Computed values

## monolayer ZrSe2 on Cd(0001)
r²SCAN+rVV10 results
unrelaxed interfacial cleavage energy: 0.588 J/m²
interlayer distance: 3.06 angstrom
contact work function: 3.87 eV
vacuum level with the sheet relative to that without it: 1.17 eV